Computed values

With mBEEF, we obtain for W2MnRu3 in P4/mmm (remark: not the ground state; doubtful) a max. atomic spin moment m_s of 2.883 μB.

Calculations on Cs4TiVF10 in C2/m with r²SCAN yield a max. atomic spin moment m_s of 2.188 μB.